Computed values

crystal	case	functional	remark	EB(Zn 2p) − ⟨EB(Zn 2p, defect-free film)⟩ [eV]
amorphous In-Ga-Zn oxide (In:Ga:Zn = 1:4:1)	Zn atom (neighbours O at 2.00, 2.01, 2.03, 2.08 and 2.31 Å; nearest metal Zn at 2.88 Å), defect-free, quenched sample 3	HSE06 ΔSCF on r2SCAN geometries	not checked against measurements; a learned potential made the glass	0.08